DFT results

triclinic TeSe2 in P-1 by r2SCAN+rVV10 -> density 5.57 g/cm³, cohesive energy 2.63 eV/atom
orthorhombic KSnF3 in Pnma by r2SCAN -> magnetic moment 0.00 μB per atom